Calculated properties

DFT (r2SCAN) run on Mg3Al2Se6 (R3), neutral Al-on-Mg antisite, 33-atom cell finished: M_tot per cell = 1 Bohr magnetons, maximum spin magnetic moment on a single atom = 0.175 Bohr magnetons